wurtzite CdTe (101̄0) surface, t_film = 8.1 Å by PW91 => ionization energy 5.32 eV; vs experiment: CdTe (F-43m): ionisation energy = 5.9 eV (photoemission threshold)
CoNiAl₂ (P4/mmm, No. 123) by PW91 => magnetic moment 0.13 μB per atom
B2 HfRu (110) surface, t_film = 6.9 Å by PET-OMAD-S (machine-learned potential) => surface energy 2.39 J/m²
SnPtS₄ (C2/m, No. 12) by PET-OMat-S+D3(BJ) (machine-learned potential) => volume 20.3 Å³ per atom
BiSb3 (Fm-3m) by PBE (remark: doubtful) => density of states within about 0.4 eV of the Fermi level 0.614 states/eV per atom
tetragonal rutile SnO₂ (001) surface, t_film = 6.4 Å by PBE => ionization energy 6.91 eV; vs experiment: SnO2 (P42/mnm): ionisation energy = 8.6 eV
Sn₂Ge₆S₃Se₅ (Pm, No. 6), 2D sheet, 1 monolayer by rev-vdW-DF2 => formation energy -0.29 eV per atom
Fe₂CoNi₃B₆ (Amm2, No. 38), substitutional Cu impurity at the Ni site (site 2 of 2), 1 out of 6 by PBEsol => substitution energy 1.30 eV
MgZnO₂ (R3̄m, No. 166), neutral vacancy on the O sublattice (next to 6 Mg), supercell size: 32 atoms, reference: pure elements by MACE-MPA-0+D3(BJ) (machine-learned potential) => formation energy 7.39 eV
LaAgO2 (R-3m), Ce substituting for La, 1 in 7 by PBE => lattice constant a 3.822 Å, lattice constant c 18.56 Å, mean distance from the doped site to its 6 nearest neighbours 2.388 Å, change in volume per atom -0.672 %
beta-Ga₂O₃ (100) surface (C2/m, No. 12), t_film = 6.0 Å by PBEsol => surface energy 0.56 J/m²
SnSi₅ (010) surface (Imm2, No. 44), H-passivated thin film, t = 17.8 Å by r²SCAN => ionization energy 4.37 eV
theta-Al₂Cu (100) surface, t_film = 9.1 Å by PET-OMAD-S (machine-learned potential) => surface energy 1.47 J/m²
NbW (Cmmm) by PBEsol => density of states within about 0.2 eV of the Fermi level 0.597 states/eV per atom, mean Fermi velocity 7.687 10⁵ m/s
Ga5AlSb6 (P3m1), Si substituting for Ga (site 4 of 5), 1 in 15 by r²SCAN => lattice constant a 4.377 Å, lattice constant c 21.10 Å, mean distance from the doped site to its 4 nearest neighbours 2.641 Å, change in volume per atom 0.853 %
HgS, (110) film, about 12 Å thick by PBEsol => electron affinity 5.12 eV
WMoS3Se (Pm), sheet, 1 layer by HSE06 (remark: doubtful) => ionization energy 6.23 eV
orthorhombic GeSe by HSE06@PBE => calculated band gap 1.15 eV; vs experiment: band gap = 1.16 eV (orthorhombic)
BiGaO₃ (001) surface (C2/m, No. 12), t_film = 6.9 Å by PBE => ionization energy 5.32 eV
Na₂TaNbO₆ (P4/m, No. 83) by LDA => volume 11.5 Å³ per atom
wurtzite GaAs (P6₃mc, No. 186), neutral vacancy on the As sublattice, Ga-rich environment, 36 atoms per supercell by r2SCAN+D3(BJ) (remark: doubtful: it includes the strain energy of another functional's geometry) => formation energy 2.89 eV
LaAu₂Sn (Fm3̄m, No. 225) by MACE-MPA-0 (machine-learned potential) => volume 24.0 Å³ per atom
B2 RuTi (Pm-3m), (110) surface, 10.9 Å film by r2SCAN+rVV10 => density of states within about 0.2 eV of the Fermi level 0.621 states/eV per atom
Li₂CuO₂ (Immm, No. 71), substitutional F impurity at the O site, x_F = 25% by PBE0 => calculated gap between filled and empty levels 1.089 eV, net spin moment of the cell 1 μB, largest spin moment on one atom 0.355 μB
In₄GaP₄As (Cm, No. 8), neutral As antisite on the P site (site 1 of 4), supercell of 30 atoms by PBE => mean outward shift of the defect site's first shell of neighbours 0.065 Å, largest shift of a host atom 0.077 Å
H4NF (P63mc), C substituting for N, 1 in 6 by WC => substitution energy 5.27 eV
In₃AlGa₂N₆ (Cm, No. 8) by HSE06+D4 => calculated band gap 1.53 eV
ZrO₂ (P3̄m1, No. 164), substitutional N impurity at the O site, x_N = 16.7% by r2SCAN+D3(BJ) => net spin moment of the cell 1 μB
4H-SnS₂ (P6₃mc, No. 186), 2D sheet, 2L by PBE+D3(BJ) => ionization energy 6.72 eV; vs experiment: SnS2 (P-3m1): ionisation energy = 6.44 eV (single crystal, 300 K, slight surface contamination, possible band bending, XPS)
YB₄ (100) surface (P4/mbm, No. 127), t_film = 7.1 Å by PBE => calculated band gap 0.00 eV; vs experiment: bulk YB4 (tetragonal, P4/mbm): band gap = 0 eV (a metal, no gap)
BaSrTi₂O₆ (P4mm, No. 99) by PBE => lattice constant a 3.958 Å, lattice constant c 8.176 Å
HfTa₂Si₆ (001) surface (C222, No. 21), t_film = 13.3 Å by PBEsol => surface energy 2.59 J/m²